| formula | system | theory | remark | result |
|---|---|---|---|---|
| Si(111), H-capped at every top Si atom, with I in place of 2.6 H per nm² | reaction H(surface) + HI(g) → I(surface) + H2(g), A = 1.15 nm² per surface cell | HSE06//r2SCAN+rVV10 | r2SCAN+rVV10 missed its lab check on metals | ΔEr averaged over coverage from 0 to this value -0.74 eV; ΔEr averaged over the coverage interval starting at 0.9 nm⁻² and ending at this coverage -0.73 eV |
| initially clean Ag(100) after adsorption of 0.8 Br atoms per nm² | reaction 1/2 Br2(g) → Br(surface), A = 1.33 nm² per surface cell | RPBE//r2SCAN+rVV10 | r2SCAN+rVV10 missed its lab check | ΔEr averaged over coverage from 0 to this value -1.29 eV |
| initially clean Cu(100) after adsorption of 3.9 Cl atoms per nm² | reaction HCl(g) → Cl(surface) + 1/2 H2(g), A = 1.01 nm² per surface cell | r2SCAN+rVV10 | this method missed its lab check | ΔEr averaged over coverage from 0 to this value -1.54 eV |
| initially clean amorphous HfO2 with 5.0 O atoms per nm² each replaced by 2 Cl | reaction O(surface) + Cl2(g) → 2 Cl(surface) + 1/2 O2(g), A = 1.20 nm² per surface cell | r2SCAN+rVV10 | not checked against measurements; a rebuilt layer, which a real surface needn't reach; one patch of a glass that a learned potential made | ΔEr averaged over coverage from 0 to this value -0.89 eV |
| InP(110) slab with 0.7 HF per nm² adsorbed on its originally bare surface | reaction HF(g) → HF(surface, split or whole), A = 1.47 nm² per surface cell | r2SCAN+rVV10 | this method missed its lab check on metals | ΔEr averaged over coverage from 0 to this value -0.96 eV |
| hydroxylated α-Al2O3(0001) with 15.3 bridging OH/nm², after substitution of 10.2 OH/nm² by F | reaction OH(surface) + HF(g) → F(surface) + H2O(g), A = 1.37 nm² per surface cell | RPBE//r2SCAN+rVV10 | not checked against measurements | ΔEr averaged over coverage from 0 to this value -0.65 eV; ΔEr averaged over the coverage interval starting at 5.1 nm⁻² and ending at this coverage -0.50 eV |
| initially bare GaAs(110), after adsorbing 0.7 HF per nm² | reaction HF(g) → HF(surface, split or whole), 1.35 nm² cell | RPA@PBEsol//r2SCAN+rVV10 | r2SCAN+rVV10 missed its lab check on metals | ΔEr averaged over coverage from 0 to this value -0.74 eV |
| O-covered TiN(100) at a coverage of 16.8 O atoms/nm², starting from the clean surface | reaction O(g) → O(surface), A = 0.71 nm² per surface cell | rev-vdW-DF2//r2SCAN+rVV10 | not checked against measurements; a rebuilt layer, which a real surface needn't reach; the slab may be too thin | ΔEr averaged over coverage from 0 to this value -6.18 eV |
| initially clean Mo(100) after adsorption of 2.5 S atoms per nm² | reaction 1/2 S2(g) → S(surface), A = 0.79 nm² per surface cell | RPBE//r2SCAN+rVV10 | r2SCAN+rVV10 missed its lab check; r2SCAN+rVV10's magnetism here may be an artefact | ΔEr averaged over coverage from 0 to this value -3.82 eV; ΔEr averaged over the coverage interval starting at 1.3 nm⁻² and ending at this coverage -3.98 eV |
| GaN(0001) (0.75 ML OH and 0.25 ML H2O filling the Ga top sites) + 3.8 HF adsorbed per nm² | reaction HF(g) → HF(surface, split or whole), A = 1.05 nm² per surface cell | RPBE//r2SCAN+rVV10 | not checked against measurements; a rebuilt layer, which a real surface needn't reach; the polar slab has an unscreened field; the starting surface has a lower form | ΔEr averaged over coverage from 0 to this value -0.65 eV; ΔEr averaged over the coverage interval starting at 1.9 nm⁻² and ending at this coverage -0.54 eV |
| initially clean Al(111) after adsorption of 1.2 O atoms per nm² | reaction O(g) → O(surface), A = 0.83 nm² per surface cell | RPBE//r2SCAN+rVV10 | r2SCAN+rVV10 missed its lab check | ΔEr averaged over coverage from 0 to this value -6.75 eV |
| initially bare monoclinic ZrO2(-111), after adsorbing 0.8 HF per nm² | reaction HF(g) → HF(surface, split or whole), 1.33 nm² cell | r2SCAN+rVV10 | not checked against measurements | ΔEr averaged over coverage from 0 to this value -2.18 eV |
| 1L-MoS2 after adsorption of 11.5 O/nm² | reaction H2O(g) → O(surface) + H2(g), A = 1.40 nm² per surface cell | r2SCAN+rVV10 | not checked against measurements; a rebuilt layer, which a real surface needn't reach | ΔEr averaged over coverage from 0 to this value 1.26 eV |
| initially clean (10-10) surface of AlN after 3.2 N per nm² have each been replaced by 3 Cl | reaction N(surface) + 3 HCl(g) → 3 Cl(surface) + NH3(g), A = 0.93 nm² per surface cell | rev-vdW-DF2//r2SCAN+rVV10 | not checked against measurements | ΔEr averaged over coverage from 0 to this value -3.98 eV; ΔEr averaged over the coverage interval starting at 2.2 nm⁻² and ending at this coverage -2.51 eV |
| 4H-SiC(0001), with one H on each top Si atom, after replacing 12.2 H per nm² by F | reaction H(surface) + 1/2 F2(g) → F(surface) + 1/2 H2(g), A = 0.98 nm² per surface cell | rev-vdW-DF2//r2SCAN+rVV10 | r2SCAN+rVV10 missed its lab check on metals; a rebuilt layer, which a real surface needn't reach; on the hexagonally stacked one of this polytype's two terraces | ΔEr averaged over coverage from 0 to this value -3.95 eV |
| initially clean Ru(0001) after adsorption of 1.3 S atoms per nm² | reaction H2S(g) → S(surface) + H2(g), A = 0.76 nm² per surface cell | RPBE//r2SCAN+rVV10 | r2SCAN+rVV10 missed its lab check | ΔEr averaged over coverage from 0 to this value -2.16 eV |
| Si0.5Ge0.5(100)(2×1) with one Cl per dimer atom, after Cl-to-F exchange of 4.9 Cl/nm² | reaction Cl(surface) + HF(g) → F(surface) + HCl(g), A = 1.23 nm² per surface cell | RPBE//r2SCAN+rVV10 | r2SCAN+rVV10 missed its lab check on metals; a rebuilt layer, which a real surface needn't reach; one random arrangement of the alloy | ΔEr averaged over coverage from 0 to this value -0.22 eV; ΔEr averaged over the coverage interval starting at 3.3 nm⁻² and ending at this coverage -0.18 eV |
| wurtzite-structure ZnO (10-10) facet taken from the bare state to a surface loading of 17.9 H atoms per nm² | reaction H(g) → H(surface), A = 1.34 nm² per surface cell | RPBE//r2SCAN+rVV10 | not checked against measurements; a rebuilt layer, which a real surface needn't reach | ΔEr averaged over coverage from 0 to this value -2.41 eV |
| hydroxylated anatase TiO2(001), with 4.7 terminal OH per nm², after adsorbing 6.2 HCl per nm² | reaction HCl(g) → HCl(surface, split or whole), 1.28 nm² cell | RPBE//r2SCAN+rVV10 | not checked against measurements | ΔEr averaged over coverage from 0 to this value -0.17 eV; ΔEr averaged over the coverage interval starting at 4.7 nm⁻² and ending at this coverage 0.09 eV |
| (111) surface of cubic bixbyite Y2O3, initially clean, following adsorption of 9.3 HCl nm⁻² | reaction HCl(g) → HCl(surface, split or whole), A = 1.94 nm² per surface cell | r2SCAN+rVV10 | not checked against measurements; a rebuilt layer, which a real surface needn't reach | ΔEr averaged over coverage from 0 to this value -1.77 eV; ΔEr averaged over the coverage interval starting at 6.2 nm⁻² and ending at this coverage -0.93 eV |
| S-covered RuAl(110) at a coverage of 12.0 S atoms/nm², starting from the clean surface | reaction H2S(g) → S(surface) + H2(g), A = 1.00 nm² per surface cell | rev-vdW-DF2//r2SCAN+rVV10 | r2SCAN+rVV10 missed its lab check; a rebuilt layer, which a real surface needn't reach; r2SCAN+rVV10's magnetism here may be an artefact | ΔEr averaged over coverage from 0 to this value -1.44 eV |
| reconstruction of the clean β-phase Si3N4 (0001) face, with 0.7 N removed per nm² and 3 Cl put in place of each | reaction N(surface) + 3/2 Cl2(g) → 3 Cl(surface) + 1/2 N2(g), A = 1.50 nm² per surface cell | rev-vdW-DF2//r2SCAN+rVV10 | not checked against measurements; a rebuilt layer, which a real surface needn't reach; its edge-sharing tetrahedra may be unusually reactive | ΔEr averaged over coverage from 0 to this value -7.66 eV |
| initially clean Pd(110) after adsorption of 9.3 Cl atoms per nm² | reaction Cl(g) → Cl(surface), A = 0.86 nm² per surface cell | rev-vdW-DF2//r2SCAN+rVV10 | r2SCAN+rVV10 missed its lab check; a rebuilt layer, which a real surface needn't reach; its electronic state is in doubt; r2SCAN+rVV10's magnetism here may be an artefact | ΔEr averaged over coverage from 0 to this value -2.95 eV |
| α-quartz SiO2(0001) with 9.7 geminal silanols per nm², after adsorbing 4.2 HF per nm² | reaction HF(g) → HF(surface, split or whole), 1.44 nm² cell | rev-vdW-DF2//r2SCAN+rVV10 | not checked against measurements; a rebuilt layer, which a real surface needn't reach | ΔEr averaged over coverage from 0 to this value -0.69 eV; ΔEr averaged over the coverage interval starting at 2.8 nm⁻² and ending at this coverage -0.70 eV |